DFT results

Calculations on [Zn(HPO4)(H2O)5] in aqueous solution (octahedral, singlet, ligand bound by 1 phosphoryl O, protonated at phosphoryl O; ligand, in any protonation state: phosphate) with ωB97M-V/SMD//B3LYP-D4 with no outer waters yield a Zn IAO atomic charge of 1.56 e, a HPO4 ligand group charge from intrinsic atomic orbital analysis of -1.69 e, an average IAO charge per water ligand of 0.02 e and an IAO charge on the most positive H of 0.432 e.
With ωB97M-V/SMD//B3LYP-D4 with no outer waters, we obtain for [Zn(C2H4NO2)2(H2O)2] in aqueous solution (octahedral, singlet, ligand bound by 2 amine N and 2 carboxyl O; ligand, in any protonation state: glycinate) a Zn IAO atomic charge of 1.53 e, a mean intrinsic atomic orbital charge per glycinate ligand of -0.82 e, an average IAO charge per water ligand of 0.05 e and an IAO charge on the most positive H of 0.427 e.